Simulation summary

## Co3Al2Si (space group P4/mmm)
MACE-MPA-0 (machine-learned potential) results
remark: without LO-TO splitting
highest Γ-point phonon frequency: 370 cm⁻¹

## Hf3TiS3Se5 (space group Pm)
rVV10 results
remark: without LO-TO splitting
highest Γ-point phonon frequency: 299 cm⁻¹

## Mg2Pd3Sb (space group P-3m1)
PBEsol results
remark: without LO-TO splitting
highest Γ-point phonon frequency: 272 cm⁻¹

## MgLaPt (space group P4/nmm)
PBEsol results
remark: without LO-TO splitting
highest Γ-point phonon frequency: 293 cm⁻¹

## MoFe4 (space group I4/m)
EAM (force field) results
remark: without LO-TO splitting
highest Γ-point phonon frequency: 286 cm⁻¹

## CoAg2Cu3 (space group P-3m1)
PBEsol results
remark: without LO-TO splitting
highest Γ-point phonon frequency: 267 cm⁻¹

## Co4NiAl3 (space group R3m)
EAM (force field) results
remark: without LO-TO splitting
highest Γ-point phonon frequency: 436 cm⁻¹

## Rh3Co7 (space group Amm2)
r2SCAN results
remark: without LO-TO splitting
highest Γ-point phonon frequency: 263 cm⁻¹

## Sc6Ag5Sn (space group Immm)
PBEsol results
remark: without LO-TO splitting
highest Γ-point phonon frequency: 228 cm⁻¹

## La6CO5 (space group C2/m)
MACE-MPA-0 (machine-learned potential) results
remark: without LO-TO splitting
highest Γ-point phonon frequency: 327 cm⁻¹

## Ba3Au4Cu2 (space group C2/m)
PBEsol results
remark: without LO-TO splitting
highest Γ-point phonon frequency: 166 cm⁻¹

## Cd2Zn3S2Te3 (space group R3m)
PET-OMat-S (machine-learned potential) results
remark: without LO-TO splitting
highest Γ-point phonon frequency: 296 cm⁻¹

## Sc2ZrN2 (space group R-3m)
PET-OMat-S (machine-learned potential) results
remark: without LO-TO splitting
highest Γ-point phonon frequency: 495 cm⁻¹

## NaGaSi (space group P6_3/mmc)
PBEsol results
remark: without LO-TO splitting
highest Γ-point phonon frequency: 392 cm⁻¹

## ZrPd2Zn2 (space group P4/mbm)
PBEsol results
remark: without LO-TO splitting
highest Γ-point phonon frequency: 271 cm⁻¹

## LuCuCoP2 (space group I-4m2)
PBEsol results
remark: without LO-TO splitting
highest Γ-point phonon frequency: 439 cm⁻¹

## CoPdNi2 (space group I-4m2)
PET-OMat-S (machine-learned potential) results
remark: without LO-TO splitting
highest Γ-point phonon frequency: 250 cm⁻¹

## Mg2Ir3Sb (space group P-3m1)
PBEsol results
remark: without LO-TO splitting
highest Γ-point phonon frequency: 329 cm⁻¹

## Co2NiTe6 (space group P-31m)
LDA results
remark: without LO-TO splitting
highest Γ-point phonon frequency: 250 cm⁻¹

## NiBiTe (space group P3m1)
SevenNet-l3i5 (machine-learned potential) results
remark: without LO-TO splitting
highest Γ-point phonon frequency: 176 cm⁻¹

## TlPbBr3 (space group Cmcm)
PET-OMat-S (machine-learned potential) results
remark: without LO-TO splitting
highest Γ-point phonon frequency: 130 cm⁻¹

## LaZr2Ir2 (space group I4/mmm)
PBEsol results
remark: without LO-TO splitting
highest Γ-point phonon frequency: 231 cm⁻¹

## Ti6CSb2 (space group Fm-3m)
r2SCAN results
remark: without LO-TO splitting
highest Γ-point phonon frequency: 568 cm⁻¹

## RbNa2Bi (space group Pmmn)
PBEsol results
remark: without LO-TO splitting
highest Γ-point phonon frequency: 178 cm⁻¹

## RaCd2P2 (space group P-3m1)
PBEsol results
remark: without LO-TO splitting
highest Γ-point phonon frequency: 258 cm⁻¹

## Pt2NiGe4 (space group R-3m)
PBEsol results
remark: without LO-TO splitting
highest Γ-point phonon frequency: 280 cm⁻¹

## Au2Cu2SnBi (space group I4mm)
PBEsol results
remark: without LO-TO splitting
highest Γ-point phonon frequency: 192 cm⁻¹

## InNiBi (space group F-43m)
PBEsol results
remark: without LO-TO splitting
highest Γ-point phonon frequency: 145 cm⁻¹

## BaSrPt2Ga2 (space group P-3m1)
PBEsol results
remark: without LO-TO splitting
highest Γ-point phonon frequency: 198 cm⁻¹

## CoAu3Al6 (space group P3m1)
EAM (force field) results
remark: without LO-TO splitting
highest Γ-point phonon frequency: 276 cm⁻¹

## HfTa3WC5 (space group I4mm)
PET-OMat-S (machine-learned potential) results
remark: without LO-TO splitting
highest Γ-point phonon frequency: 646 cm⁻¹

## CoNi3 (space group P4/mmm)
PET-OMat-S (machine-learned potential) results
remark: without LO-TO splitting
highest Γ-point phonon frequency: 281 cm⁻¹